Task: estimate the TASK result for In2AlAsSb2 (space group P1).
Answer: onset of the high-absorption region (α ≥ 10/μm) 2.117 eV, optical reflectivity at a wavelength of 589 nm 33.73 %, k (589 nm) 0.455, real part of the complex refractive index at 193 nm 1.292 and k (193 nm) 2.393

Q: What does r²SCAN give for the BeZn$_2$Te$_3$(11$\bar{2}$0) surface (space group #156) (8.4 Å thick layer)?
A: The valence band maximum below the vacuum level is 5.5 eV.

Task: estimate the r²SCAN result for the CdZn$_2$O$_3$(110) surface (space group #139) (6.7 Å thick layer).
Answer: E$_{vac}$ − E$_{CBM}$ 4.2 eV

Task: estimate the r²SCAN result for a bismuth atom occupying a tellurium lattice site (Bi$_{Te}$) in 1T-niobium ditelluride (12.5% Bi substitution).
Answer: near-Fermi-level density of states (DOS, window half-width ≈ 0.4 eV) 0.616 states/eV per atom

Task: estimate the PET-MAD-S 1.6 (machine-learned potential) result for TiCu$_3$AgAl (space group #38).
Answer: bulk modulus K 128 GPa

Task: estimate the r²SCAN result for the PbTe$_2$(100) surface (space group #140) (10.3 Å thick layer).
Answer: γ$_{surf}$ 0.3 J m⁻²

Q: What does r²SCAN give for the (010) surface of Ba2Cu3O5 (space group Immm) (3.9 Å film)?
A: The γ$_{surf}$ is 0.7 J m⁻².

Q: What does PET-OMAD-S (machine-learned potential) give for a neutral gallium-on-phosphorus antisite (Ga$_{P}$) (next to 2 Ga and 2 In) in InGa$_6$P$_2$As$_5$ (space group #8) (pure-element reservoirs, 28-atom supercell)?
A: The formation energy is 2.0 eV.

Q: What does r²SCAN give for the (100) surface of GdPdSb2 (space group P4/nmm) (8.8 Å film) (remark: doubtful: it includes the strain energy of another functional's geometry)?
A: The γ$_{surf}$ is 0.9 J m⁻².

Q: What does PBEsol+DMFT give for the BaCo$_2$F$_6$(11$\bar{2}$0) surface (space group #162) (5.3 Å thick layer)?
A: The long-time d-shell moment in the paramagnet (maximum over sites) is 2.933 μB and the maximum short-time (τ = 0) d-shell moment is 2.945 μB.

Task: estimate the GGA-PBEsol result for a chromium atom occupying a manganese lattice site (Cr$_{Mn}$) (next to 6 Co and 6 Mn) in MnFe$_2$Co$_2$ (space group #156) (25% Cr substitution).
Answer: near-Fermi-level density of states (DOS, window half-width ≈ 0.4 eV) 1.382 states/eV per atom, DOS spin polarization near E$_F$ 2.73 %, total spin moment m$_s$ of the cell 5.081 μB and largest atomic spin magnetic moment 1.332 μB

Q: What does rev-vdW-DF2 give for a neutral vacancy on the oxygen sublattice (V$_{O}$) (site 1 of 8) in HfZrGe$_2$O$_8$ (space group #6) (pure-element reservoirs, 24-atom supercell) (remark: doubtful: it includes the strain energy of another functional's geometry)?
A: The formation energy is 4.8 eV.

Task: estimate the GGA-PBEsol result for As substituting for S (site 4 of 4) in weissbergite (TlSbS2) (space group P-1) (1 in 16) (remark: doubtful).
Answer: total spin moment m$_s$ of the cell 0.143 μB and largest atomic spin magnetic moment 0.034 μB

Q: What does HSE give for a germanium atom occupying a sulfur lattice site (Ge$_{S}$) in 2H-niobium disulfide (space group #194) (6.25% Ge substitution)?
A: The near-Fermi-level density of states (DOS, window half-width ≈ 0.4 eV) is 0.317 states/eV per atom.

Q: What does GGA-PBEsol give for a thin (100)-oriented layer of Pb$_4$CdTe$_5$ (slab thickness ca. 8 Å, Miller indices {322} in the underlying cubic lattice, S substitution at the outermost Te positions)?
A: The mean nearest-neighbour distance is 2.838 Å, the geometric thickness (center to center of the outermost atoms) is 6.228 Å and the shortest interatomic distance between a substituted site and the remainder of the film is 2.572 Å.

Q: What does DFT-LDA give for ordered In$_{0.375}$Ga$_{0.625}$P (space group #42) (remark: doubtful: it includes the strain energy of another functional's geometry)?
A: The E$_{form}$ is -0.3 eV/atom.

Task: estimate the r2SCAN-L result for ZnWO4 (space group P2/c).
Answer: computed widest DOS gap near the Fermi level E$_F$ 3.031 eV and computed highest occupied to lowest unoccupied eigenvalue gap 3.031 eV

Task: estimate the r2SCAN+D3(BJ) result for a neutral Be vacancy in BeSe (space group P4/nmm) (64-atom cell).
Answer: average nearest-neighbor outward relaxation at the defect site -0.009 Å and largest displacement magnitude among host-lattice atoms 0.050 Å

Q: What does PET-MAD-S 1.6 (machine-learned potential) give for CsAc$_2$F$_7$ (space group #65)?
A: The atomic volume is 23 Å³/atom.

Task: estimate the optPBE-vdW result for the La$_3$Pd$_2$NiSn$_3$(10$\bar{1}$0) surface (space group #189) (19.7 Å thick layer) (remark: doubtful: it includes the strain energy of another functional's geometry).
Answer: γ$_{surf}$ 1.1 J m⁻²

Task: estimate the r²SCAN result for Ta$_2$RuSi$_2$ (space group #12).
Answer: near-Fermi-level density of states (DOS, window half-width ≈ 0.4 eV) 0.429 states/eV per atom

Q: What does HSE give for a neutral vacancy on the gallium sublattice (V$_{Ga}$) (site 3 of 5) in InGa$_5$P$_4$As$_2$ (space group #6) (simulation box of 24 atoms)?
A: The computed widest DOS gap near the Fermi level E$_F$ is 0.232 eV and the computed highest occupied to lowest unoccupied eigenvalue gap is 0.000 eV.

Task: estimate the GGA-PBEsol result for tetragonal Zn₂Rh₄HfMg (space group P4/mmm, #123).
Answer: lattice parameter a 4.320 Å and length of lattice vector c 6.130 Å

Q: What does SevenNet-l3i5 (machine-learned potential) give for Hf$_9$Ta$_2$NbO$_3$ (space group #164)?
A: The G$_{Hill}$ is 41.79 GPa, the Young's modulus E in the Hill approximation is 116.1 GPa, the Γ-point frequency of the computational cell's topmost phonon branch is 446.7 1/cm, the Poisson's ratio (Hill) is 0.389, the isotropic aggregate V$_P$ is 4.140 km/s and the transverse sound velocity v$_t$ of the polycrystalline aggregate is 1.767 km/s.